Au5CaGe2 (Immm) by MACE-MPA-0 (machine-learned potential) -> formation energy per atom -0.27 eV/atom